formula	space group	case	method	lowest optical phonon frequency at Γ (imaginary shown as negative) [1/cm]	average ε_∞	polarization-averaged long-wavelength refractive index
Al4GeO8	C2/m	[100] axis strained uniaxially by -1%	GGA-PBEsol	167.4	3.265	1.807